Simulation summary

We ran DFT (PBEsol) on the band of the torsion of OH bonded to Si (mixed with the C-O stretch of O bonded to Al and C; Al-O stretch of O bonded to Al and C; the higher in wavenumber of 2 such; one mode per cell) at the reacting site after the step O-SiMe3* + AlMe2(OiPr) → O-AlMe(OiPr)* + SiMe4 (earlier: SiMe3(NMe2) binds at O-H and loses NMe2 as HNMe2) on OH-terminated α-cristobalite SiO2(101) with 4.9 single Si-OH groups per nm² (lateral cell size 1.6 nm²) (remark: not checked against measurements; the product may have lower forms; rough, from few k-points) and found that its total in-plane IR intensity per cell (both components added) is 230 km/mol.